Simulation summary

formula & space group & system & functional & cleaving energy [J m-2] \\
\hline
monoclinic MoSeTe & Cm, #8 & two-dimensional (2D) nanosheet, thickness of 3 layers & PET-OMAD-S+D3(BJ) (machine-learned potential) & 0.9 \\
α-SnO & P4/nmm & sheet, 5 layers & PBE+D3(BJ) & 0.6 \\